{"compound": "Cs3Zr7BCl20(10-11)", "space_group": "R-3c", "system": "terminated by Cl over 2 Cl (out of ZrCl3), ZrCl2 (out of ZrCl4), ZrCl2 (out of ZrCl3) and Cl, from the bulk band edges", "method": "r2SCAN+rVV10", "ionization potential [eV]": 5.35}
{"compound": "Al2TeSe2", "space_group": "I4_1md", "system": "Te-on-Se antisite (TeSe), under the most favorable growth conditions for the defect", "method": "r2SCAN+rVV10 with HSE06 band edges", "remark": "further charges may be stable", "formation energy with Fermi level at valence band top (charge +2) [eV]": 0.94, "formation energy with Fermi level at valence band top (charge +1) [eV]": 0.34, "formation energy with Fermi level at valence band top (charge 0) [eV]": 0.14, "formation energy with Fermi level at valence band top (charge -1) [eV]": 3.32, "formation energy with Fermi level at valence band top (charge -2) [eV]": 6.34, "formation energy with Fermi level at valence band top (charge -3) [eV]": 9.97}
{"compound": "EuGeS3", "space_group": "P-1", "system": "(001) surface, ending in 3 S over Eu, from the bulk band edges", "method": "r2SCAN+rVV10", "ionization potential [eV]": 3.85}
{"compound": "Ag2CdSiS4", "space_group": "Pmn21", "system": "F on S's site, site 2a at 0 0.39 0.87", "method": "r2SCAN with HSE06 band edges", "emission width at 300 K (hole capture at charge -1) [eV]": 0.31}
{"compound": "copper arsenate", "space_group": "P-1", "system": "neutral O-site vacancy (VO), Wyckoff position 2i (0.14, 0.66, 0.64), O-rich limit", "method": "DFT-r2SCAN", "unrelaxed formation energy [eV]": 2.64, "change of net moment [μB]": 0.0}
{"compound": "beta-Ga2Se3", "space_group": "Cc", "system": "N on Se's site, site 4a at 0.16 0.08 0.38, in the growth that favours it most", "method": "r2SCAN with HSE06 band edges", "remark": "further charges may be stable", "formation energy with Fermi level in mid gap [eV]": 1.78}
{"compound": "Na2UO2(P2O7)", "space_group": "Pna2_1", "system": "Na-site vacancy (VNa), 4a site at (0.03, 0.02, 0)", "method": "DFT-HSE06", "remark": "further charges may be stable", "transition level above valence band (0/-1) [eV]": 0.72, "transition level below conduction band (0/-1) [eV]": 3.59}
{"compound": "Ba8In8O19", "space_group": "Cm", "system": "C substitutional on O (CO), Wyckoff 4b, (x, y, z) = (0.28, 0.39, 0.22)", "method": "r2SCAN with HSE06 band edges", "unpaired electrons (charge +4)": 0.00, "unpaired electrons (charge +3)": 1, "unpaired electrons (charge +2)": 0.00, "unpaired electrons (charge +1)": 1, "unpaired electrons (charge -2)": 0.00}
{"compound": "Fe5CoGe6(100)", "space_group": "P2/m", "system": "terminated by a half layer of Fe over FeGe3", "method": "DFT-r2SCAN", "tensile surface stress averaged over directions [N/m]": 1.2}
{"compound": "Pt2GaSn(100)", "space_group": "P2_1/m", "system": "terminated by 2 Pt over Sn", "method": "DFT-r2SCAN", "surface energy [J/m²]": 1.25}
{"compound": "KSi2P3", "space_group": "C2/c", "system": "Dy substitutional on K (DyK), 8f site at (0.17, 0.44, 0.43), most favorable growth conditions for the defect", "method": "r2SCAN with HSE06 band edges", "remark": "further charges may be stable", "formation energy with Fermi level in mid gap [eV]": 1.60}
{"compound": "BeAl2SiN4", "space_group": "I-42m", "system": "H interstitial (H_i), under the most favorable growth conditions for the defect", "method": "r2SCAN with HSE06 band edges", "formation energy with Fermi level at valence band top (charge +1) [eV]": -1.03, "formation energy with Fermi level at valence band top (charge -1) [eV]": 6.38}
{"compound": "TaVW(101)", "space_group": "Imma", "system": "terminated by VW2 over Ta", "method": "DFT-r2SCAN", "work function [eV]": 5.05}
{"compound": "Sr2NF", "space_group": "Fd-3m", "system": "neutral Sr vacancy, Sr-rich", "method": "DFT-r2SCAN", "unrelaxed formation energy [eV]": 4.95, "change of net moment [μB]": 2}
{"compound": "columbite magnesium niobate(010)", "system": "terminated by 6 O over Mg", "method": "DFT-r2SCAN", "tensile surface stress averaged over directions [N/m]": 0.9}
{"compound": "15R-SiC", "space_group": "R3m", "system": "As on Si's site, site 3a at 0 0 0.27, in the growth that favours it most", "method": "r2SCAN with HSE06 band edges", "formation energy with Fermi level at valence band top (charge +1) [eV]": 0.10, "formation energy with Fermi level at valence band top (charge 0) [eV]": 2.90}